At the HSE06 level, Mg substituting for Ga together with added H near the amorphous SiO2/amorphous InGaZnO4 interface (structural model 2) (3.9 angstroms inside the InGaZnO4 (amorphous) from interface 1) (remark: one site in one model; not checked against measurements) shows a binding energy of H relative to interstitial H at 5.0 Å into the amorphous InGaZnO4, positive for bound, E_F at the a-InGaZnO4 VBM of -0.06 eV, an E_b(H) referenced to H interstitial 5.0 Å inside a-InGaZnO4, bound > 0, E_F = midgap of a-InGaZnO4 of 0.53 eV and an E_B, positive when bound, relative to interstitial H 5.0 Å deep in amorphous InGaZnO4, E_F = E_CBM of amorphous InGaZnO4 of 0.67 eV.